Formula & Symmetry & Functional & Unscreened plasma energy of free electrons [eV] & Least unscreened plasma energy over polarisations [eV] & Lowest plasmon [eV] & Plasmonic quality −ε1/ε2 at 633 nm & Sunlight absorbed by an opaque piece [%] & Daylight through a 10 nm film [%] \\
\hline
In$_{4}$Sn$_{3}$ & R$\bar{3}$m & r²SCAN & 7.29 & 7.03 & 12.03 & 1.9 & 14 & 16 \\